r2SCAN predicts that slip by 1/3[-12-10] on (10-10) in InN (P63mc) (between atomic planes 2.01 Å apart, under 3% compressive strain along the plane's normal, counting the work against that constant stress) has a Burgers vector magnitude of the slip of 3.548 angstrom.
r2SCAN predicts that slip by 1/2[1-10] on (110) in TiC (Fm-3m) (under 2% tensile biaxial strain in the plane) has a Burgers vector magnitude of the slip of 3.121 angstrom.
r2SCAN gives slip by [100] on (010) in HfSi2 (Cmcm) (between atomic planes 1.55 Å apart, axes c < a < b) a Burgers vector magnitude of the slip of 3.657 angstrom.
r2SCAN gives shear displacement of 1/3[1-100] across the (0001) slip plane in osmium (P63/mmc) (biaxially stretched by 2% in the plane) a Burgers vector magnitude of the slip of 1.612 angstrom.